DFT results

Formula; Space group; Method; Result
V5Cu; Cmmm; r2SCAN; "V 3d PDOS per atom integrated over occupied states 4.0; normalized first moment of the occupied V 3d projected density of states about E_F -1.56 eV; Cu 3d PDOS per atom integrated over occupied states 9.6; normalized first moment of the occupied Cu 3d projected density of states about E_F -3.61 eV"
Ba8Au2In; #12; r2SCAN; "μ_0M 0.00 T; Fermi-level spin polarization -1 %"
ScMgZr; P4/nmm; r2SCAN; "imaginary dielectric function ε_2 (interband only) at 0.5 eV 44; imaginary dielectric function ε_2 (interband only) at 0.75 eV 56; imaginary dielectric function ε_2 (interband only) at 1 eV 44; imaginary dielectric function ε_2 (interband only) at 1.25 eV 36; imaginary dielectric function ε_2 (interband only) at 1.5 eV 31; imaginary dielectric function ε_2 (interband only) at 2 eV 22"
C16H13NO2; #2; r²SCAN+rVV10; ΔE(VB1–VB2) 0.02 eV
Sn2SeS; Pmn21; r²SCAN+rVV10; atomic volume 25.9 Å^3/atom
In2CrF5; C2/m; r²SCAN+U+rVV10 shifted to the HSE06 gap; "refractive index n (λ → ∞) 2.01; optical dielectric constant 4.06; refractive index at a wavelength of 589 nm 2.15; birefringence in the long-wavelength limit 0.212; birefringence at a wavelength of 589 nm 0.292; direct absorption edge (α = 1 μm⁻¹) 2.65 eV"
Na2PmErTe4; #10; r²SCAN+rVV10; electron effective mass 0.47 mₑ
Sr5LaMg6; #71; r2SCAN; computed bandgap energy 0.00 eV
Mg2RhTe; #63; r2SCAN; "electric field gradient V_zz at Rh -5.34 ×10²¹ V/m²; asymmetry parameter of the electric field gradient at Rh 0.73; electric field gradient V_zz at Te -16.7 ×10²¹ V/m²; asymmetry parameter of the electric field gradient at Te 0.04"
C7H7NO4S; #14; r²SCAN+rVV10; "effective hole mass parallel to a 16 mₑ; b-axis hole mass m_h,b 17 mₑ"
Zn3Ga; #11; r2SCAN; "C_abs/V of a small sphere in water (400–700 nm) 5.5 μm²/μm³; C_abs/V of a small sphere in water (700–1350 nm) 2.6 μm²/μm³"
SnGe2O4; #135; r2SCAN; "Sn 5s PDOS per atom integrated over occupied states 0.6; occupied Sn 5s band centre relative to the VBM -8.34 eV; Sn 5p PDOS per atom integrated over occupied states 0.9; occupied Sn 5p band centre relative to the VBM -5.70 eV; Ge 4s PDOS per atom integrated over occupied states 1.6; occupied Ge 4s band centre relative to the VBM -5.13 eV"
La3AuGa3Ge2; #189; r2SCAN; average interband ε₂ between 800 and 2500 nm 36
CaY2Al; #71; r2SCAN; "reflectance trough wavelength 540 nm; reflectivity at the dip 48 %"
La2Ru2B2C; #12; r2SCAN; elastic stiffness constant C46 -1.1 GPa
La3Co7B2; #12; r2SCAN; atomic volume 14.2 Å^3/atom
Tl2Ba2CaCu2O8; I4/mmm; r²SCAN+U; "shortest Cu–O bond length 1.93 Å; shortest Tl–O bond length 1.98 Å; shortest Ca–O bond length 2.48 Å; shortest Ba–O bond length 2.72 Å"
SrAg2SnSi; #107; r2SCAN; B_0 66 GPa
RuHCl6; #12; r²SCAN+rVV10; "electron effective mass m_e* at 6° to [101] 5.1 mₑ; m_e* along b 6.7 mₑ; electron effective mass m_e* at 4° to [10−1] 8.2 mₑ"
Y2V4Ga3C3; #15; r2SCAN; "μ_0M 0.044 T; Fermi-level spin polarization 11 %"
Mg2Au4InSn; R-3m; r2SCAN; "Au 5d PDOS per atom integrated over occupied states 9.7; normalized first moment of the occupied Au 5d projected density of states about E_F -5.17 eV; In 5s PDOS per atom integrated over occupied states 1.4; normalized first moment of the occupied In 5s projected density of states about E_F -6.32 eV; In 5p PDOS per atom integrated over occupied states 2.8; normalized first moment of the occupied In 5p projected density of states about E_F -4.01 eV"
KAl2O2(PO4); #15; HSE06; computed bandgap energy 6.51 eV
Bi2ThO4Se; #123; r2SCAN; "Th 5f PDOS per atom integrated over occupied states 0.6; occupied Th 5f band centre relative to the VBM -3.05 eV; O 2p PDOS per atom integrated over occupied states 4.8; occupied O 2p band centre relative to the VBM -3.52 eV; Se 4p PDOS per atom integrated over occupied states 4.8; occupied Se 4p band centre relative to the VBM -1.18 eV"
Ca2Ag15In2; #166; r2SCAN; "ħω_p 4.99 eV; RMS Fermi velocity 7.32 ×10⁵ m/s; ρλ 15.4 ×10⁻¹⁶ Ω m²; lowest free-carrier plasma energy 4.82 eV; ω_p,max 5.07 eV; ρ_0λ along the best axis 15.0 ×10⁻¹⁶ Ω m²"